Calculated properties

CsNaGa2Cl8 (R-3) | r²SCAN+rVV10 | Na quadrupolar coupling constant C_Q (absolute value): 0.142 MHz | position of the highest-frequency peak in the sodium NQR spectrum: 0.071 MHz | principal component of the electric field gradient at the gallium site: -0.092 ×10²¹ V/m² | electric field gradient asymmetry η at the gallium nucleus: 0.00 | Ga quadrupolar coupling constant C_Q (absolute value): 0.381 MHz | position of the highest-frequency peak in the gallium NQR spectrum: 0.191 MHz